DFT results

crystal, symmetry, functional, remark, energy of mixing from LaH3O3 and YH3O3 in the P63/m structure [meV/atom]
hexagonal LaYH6O6, No. 174, r2SCAN, doubtful: it includes the strain energy of another functional's geometry, 11.02